Calculated properties

r²SCAN with HSE06 band edges run on alpha-Ga2O3 (R-3c), F at the O position (F_O), defect formation energy minimized over growth conditions (remark: further charges may be stable) finished: ΔEf(q = +1) with the Fermi energy at the VBM = -3.11 eV, ΔEf(q = 0) with the Fermi energy at the VBM = 1.49 eV
r²SCAN with HSE06 band edges run on columbite-type MgV2O6 (Pbcn), V vacancy, in the growth that favours it most finished: ΔEf(q = +1) with the Fermi energy at the VBM = 5.15 eV, ΔEf(q = 0) with the Fermi energy at the VBM = 5.97 eV, ΔEf(q = -1) with the Fermi energy at the VBM = 8.06 eV, ΔEf(q = -2) with the Fermi energy at the VBM = 10.36 eV, ΔEf(q = -4) with the Fermi energy at the VBM = 15.58 eV, ΔEf(q = -5) with the Fermi energy at the VBM = 19.24 eV
r²SCAN+rVV10 with HSE06 band edges run on WMoTe2Se2 (P-6m2), vanadium at the W position, defect formation energy minimized over growth conditions finished: ΔEf(q = 0) with the Fermi energy at the VBM = 0.71 eV, ΔEf(q = -1) with the Fermi energy at the VBM = 0.79 eV
r²SCAN with HSE06 band edges run on AgGaGeS4 (I-4), N at the S position (N_S), defect formation energy minimized over growth conditions finished: ΔEf(q = +2) with the Fermi energy at the VBM = 2.94 eV, ΔEf(q = 0) with the Fermi energy at the VBM = 2.98 eV, ΔEf(q = -1) with the Fermi energy at the VBM = 4.05 eV
r²SCAN with HSE06 band edges run on Sr6TiO8 (Fm-3m), H interstitial defect (H_i), defect formation energy minimized over growth conditions finished: ΔEf(q = +1) with the Fermi energy at the VBM = -2.42 eV, ΔEf(q = -1) with the Fermi energy at the VBM = 4.65 eV
r²SCAN with HSE06 band edges run on SrTe3O8 (P4_2/m), N at the O position (N_O), Wyckoff site 4j, x = 0.32, y = 0.95, z = 0, optimal growth conditions for forming the defect (remark: further charges may be stable) finished: ΔEf(q = +3) with the Fermi energy at the VBM = 0.87 eV, ΔEf(q = +2) with the Fermi energy at the VBM = 2.35 eV, ΔEf(q = +1) with the Fermi energy at the VBM = 3.14 eV, ΔEf(q = 0) with the Fermi energy at the VBM = 4.19 eV, ΔEf(q = -1) with the Fermi energy at the VBM = 5.57 eV
r²SCAN with HSE06 band edges run on Y6SeO12 (R-3), La on Y's site, in equilibrium with the phases into which the crystal would decompose (remark: further charges may be stable) finished: ΔEf(q = 0) with the Fermi energy at the VBM = 0.84 eV, ΔEf(q = -1) with the Fermi energy at the VBM = 3.88 eV, ΔEf(q = -2) with the Fermi energy at the VBM = 6.21 eV, ΔEf(q = -3) with the Fermi energy at the VBM = 9.18 eV, ΔEf(q = -4) with the Fermi energy at the VBM = 11.58 eV
r²SCAN+rVV10 with HSE06 band edges run on LaInGeS4 (P21), Ge vacancy, in the growth that favours it most finished: ΔEf(q = -4) with the Fermi energy at the VBM = 6.93 eV
r²SCAN with HSE06 band edges run on BaAl4S7 (Pmn2_1), N at the S position (N_S), 4b lattice site, (x, y, z) = (0.25, 0.17, 0.03), growth limit where this defect forms most easily (remark: further charges may be stable) finished: ΔEf(q = +1) with the Fermi energy at the VBM = 2.49 eV, ΔEf(q = 0) with the Fermi energy at the VBM = 1.94 eV, ΔEf(q = -1) with the Fermi energy at the VBM = 2.91 eV
r²SCAN with HSE06 band edges run on pyrite-type MgSe2 (Pa-3), I at the Se position (I_Se), defect formation energy minimized over growth conditions finished: ΔEf(q = +1) with the Fermi energy at the VBM = 1.15 eV, ΔEf(q = 0) with the Fermi energy at the VBM = 2.08 eV, ΔEf(q = -1) with the Fermi energy at the VBM = 3.75 eV
r²SCAN with HSE06 band edges run on pseudocubic Si3P4 (P-43m), S on P's site, in the growth that favours it most (remark: further charges may be stable) finished: ΔEf(q = +1) with the Fermi energy at the VBM = 0.12 eV, ΔEf(q = 0) with the Fermi energy at the VBM = 1.09 eV
r²SCAN+rVV10 with HSE06 band edges run on AgHg2AlTe4 (I-42m), Li at the Hg position (Li_Hg), defect formation energy minimized over growth conditions finished: ΔEf(q = 0) with the Fermi energy at the VBM = 0.67 eV, ΔEf(q = -1) with the Fermi energy at the VBM = 0.69 eV